| Crystal | Space group | Case | Method | Remark | Result |
|---|---|---|---|---|---|
| HeAs2O3 | Fd-3m, No. 227 | - | r2SCAN+rVV10 | - | conduction-band effective mass 1.20 m₀ |
| CoTi2P | P2_1/m, No. 11 | - | r2SCAN meta-GGA | - | electron occupation of the 3d subshell per titanium atom 3.0; normalized first moment of the occupied Ti 3d projected density of states about EF -1.91 eV; electron occupation of the 3d subshell per cobalt atom 7.9; normalized first moment of the occupied Co 3d projected density of states about EF -2.03 eV; electron occupation of the 3p subshell per phosphorus atom 3.9; normalized first moment of the occupied P 3p projected density of states about EF -4.54 eV |
| HfK2Br2Cl4 | C2/m, No. 12 | - | r2SCAN+rVV10 | - | hole effective mass at 9° from the normal to the bc plane 2.1 m₀; hole effective mass mh* at 9° from [001] 5.6 m₀; mh* along b 6.4 m₀ |
| RuK4H6 | R-3c, No. 167 | - | r2SCAN meta-GGA | - | conduction-band effective mass 0.57 m₀ |
| MoW2Se2S4 | P3m1, No. 156 | - | r2SCAN+rVV10 | - | electron occupation of the 5d subshell per tungsten atom 5.0; normalized first moment of the occupied W 5d projected density of states about the VBM -3.45 eV; electron occupation of the 4d subshell per molybdenum atom 5.1; normalized first moment of the occupied Mo 4d projected density of states about the VBM -3.80 eV; electron occupation of the 4p subshell per selenium atom 4.2; normalized first moment of the occupied Se 4p projected density of states about the VBM -3.51 eV |
| FeCd2BiO6 | P2_1/c, No. 14 | - | r2SCAN+U | - | hull distance 15 meV per atom; ρ_calc 8.02 g/cm^3; E_form (SOC) -1.280 eV per atom |
| Mg4Pd5Ag | P4/mmm | - | r2SCAN meta-GGA | - | bare conduction-electron plasma energy Ep 6.11 eV; smallest principal Drude plasma energy ħω_p 5.13 eV; localised surface plasmon Q factor (−ε1/ε2) for 633 nm light 0.76; opaque-surface solar absorptance α_sol 28 %; fraction of daylight transmitted by a 10-nm-thick film 37 %; hyperbolic spectral bandwidth Δ(ħω) 0.00 eV |
| In12ScLa3 | P4/mmm, No. 123 | - | r2SCAN meta-GGA | - | bare conduction-electron plasma energy Ep 5.13 eV; smallest principal Drude plasma energy ħω_p 4.94 eV; lowest plasmon energy ħω_pl 11.88 eV; localised surface plasmon Q factor (−ε1/ε2) for 633 nm light 0.79; opaque-surface solar absorptance α_sol 29 %; fraction of daylight transmitted by a 10-nm-thick film 21 % |
| C9H3N3 | P2_1, No. 4 | - | r2SCAN+rVV10 shifted to the HSE06 gap | - | n (λ = 589 nm, E at 26° to a) 1.51; RI at 589 nm (along b) 1.97; n (λ = 589 nm, E at 26° to c) 2.03 |
| SnMn2 | P6_3/mmc, No. 194 | - | r2SCAN meta-GGA | - | logarithmic volume derivative of the magnetic moment 0.57; K 68.8 GPa |
| Y8GeAs4S3 | R-3m | - | r2SCAN meta-GGA | - | plasma energy 3.68 eV; vF,rms 7.50 ×10⁵ m/s; resistivity–mean free path product (ρλ) 27.4 ×10⁻¹⁶ Ω m²; ħω_p,min 3.66 eV; maximum Drude plasma frequency 3.68 eV; product of resistivity and electron mean free path along the most favourable axis 27.3 ×10⁻¹⁶ Ω m² |
| InMgSrBa | F-43m, No. 216 | - | r2SCAN meta-GGA | metallic, and in good metals electrons carry most of the heat | K/G 1.63; longitudinal sound velocity 3.22 km/s; transverse elastic wave velocity vt 1.87 km/s; average elastic wave velocity vm 2.07 km/s; ΘD 185 K; glass limit of κ_lat 0.35 W/(m·K) |
| SrZnSnP2O8 | P-1, No. 2 | 119Sn Mössbauer spectrum | r2SCAN meta-GGA | - | chemical isomer shift of tin relative to SnO2 or CaSnO3 3.08 mm/s; quadrupolar splitting for Sn 2.08 mm/s; Sn-site Vzz -24.9 ×10²¹ V/m²; EFG asymmetry parameter η at the Sn site 0.15 |
| InIr2Ta2 | P4/mbm, No. 127 | - | r2SCAN meta-GGA | - | electron occupation of the 5p subshell per indium atom 2.4; normalized first moment of the occupied In 5p projected density of states about EF -3.82 eV |
| Sn2In2CsCl7 | Imm2, No. 44 | - | HSE06 hybrid DFT | - | computed band-gap energy 2.24 eV |
| CaPdO5As | P-1, No. 2 | - | r2SCAN meta-GGA | - | mh* (5° from b) 1.7 m₀; hole effective mass mh* at 24° from [001] 7.8 m₀; hole effective mass at 8° from the normal to the bc plane 17 m₀ |